Computed values

HSE06 + spin-orbit coupling run on ordered CdTe₀.₈Se₀.₂ (No. 156), hole transport finished: maximum S²σ/τ at 300 K = 2.7 ×10¹⁰ W/(m K² s), maximum S²σ/τ at 600 K = 8.9 ×10¹⁰ W/(m K² s), maximum S²σ/τ at 900 K = 17 ×10¹⁰ W/(m K² s)
HSE06 + spin-orbit coupling run on Ca₄BiSbS (No. 107), free carriers (electrons) finished: max. power factor/τ (Seebeck magnitude ≥ 100 μV/K, T = 300 K) = 4.0 ×10¹⁰ W/(m K² s), max. power factor/τ (Seebeck magnitude ≥ 100 μV/K, T = 600 K) = 22 ×10¹⁰ W/(m K² s)
r2SCAN + spin-orbit coupling run on Ge₂Sb₂Se₅ (No. 164), hole transport (remark: The undoped crystal's own electrons and holes change the coefficient by 10 μV/K or more up to 10¹⁸ per cm³ at 600 K and up to 10¹⁹ at 900 K, and the second set's often at heavier doping and lower temperature too. Those values hang on the gap, and on giving electrons and holes the same relaxation time. r2SCAN usually makes a gap too narrow. HSE06 gives these bands a gap of 0.38 eV) finished: maximum S²σ/τ at 300 K = 22 ×10¹⁰ W/(m K² s), maximum S²σ/τ at 600 K = 60 ×10¹⁰ W/(m K² s), maximum S²σ/τ at 900 K = 86 ×10¹⁰ W/(m K² s)
HSE06 + spin-orbit coupling run on Cu2MgSnSe4 (I-42m), holes finished: max. power factor/τ (Seebeck magnitude ≥ 100 μV/K, T = 300 K) = 8.0 ×10¹⁰ W/(m K² s)
r2SCAN + spin-orbit coupling run on moissanite-6H (SiC), hole transport finished: maximum S²σ/τ at 600 K = 32 ×10¹⁰ W/(m K² s), maximum S²σ/τ at 900 K = 56 ×10¹⁰ W/(m K² s)
HSE06 + spin-orbit coupling run on Na₂PdH₄ (No. 139), hole transport finished: maximum S²σ/τ at 300 K = 19 ×10¹⁰ W/(m K² s), maximum S²σ/τ at 600 K = 38 ×10¹⁰ W/(m K² s), maximum S²σ/τ at 900 K = 45 ×10¹⁰ W/(m K² s)
HSE06 + spin-orbit coupling run on InAlTeO₆ (No. 163), hole transport (remark: The holes are so heavy that they may hop rather than move in bands, which the calculation assumes) finished: maximum S²σ/τ at 900 K = 36 ×10¹⁰ W/(m K² s)
r2SCAN + spin-orbit coupling run on C8H10CdK2N2 (C2/c), electrons finished: maximum S²σ/τ at 300 K = 7.8 ×10¹⁰ W/(m K² s), maximum S²σ/τ at 600 K = 9.7 ×10¹⁰ W/(m K² s), maximum S²σ/τ at 900 K = 12 ×10¹⁰ W/(m K² s)
r2SCAN + spin-orbit coupling run on Ruddlesden-Popper Ca₃Ti₂O₇, hole transport (remark: The holes are so heavy that they may hop rather than move in bands, which the calculation assumes) finished: maximum S²σ/τ at 900 K = 19 ×10¹⁰ W/(m K² s)
HSE06 + spin-orbit coupling run on ReO2F3 (P21/c), electrons (remark: The electrons are so heavy that they may hop rather than move in bands, which the calculation assumes) finished: maximum S²σ/τ at 300 K = 4.4 ×10¹⁰ W/(m K² s), maximum S²σ/τ at 600 K = 3.9 ×10¹⁰ W/(m K² s), maximum S²σ/τ at 900 K = 3.6 ×10¹⁰ W/(m K² s)
HSE06 + spin-orbit coupling run on SrMg₅Sb₄ (No. 164), hole transport finished: maximum S²σ/τ at 300 K = 3.2 ×10¹⁰ W/(m K² s), maximum S²σ/τ at 600 K = 9.9 ×10¹⁰ W/(m K² s), maximum S²σ/τ at 900 K = 17 ×10¹⁰ W/(m K² s)
HSE06 hybrid DFT run on antiperovskite Sm₃AlC, hole transport finished: maximum S²σ/τ at 300 K = 22 ×10¹⁰ W/(m K² s), maximum S²σ/τ at 600 K = 52 ×10¹⁰ W/(m K² s), maximum S²σ/τ at 900 K = 58 ×10¹⁰ W/(m K² s)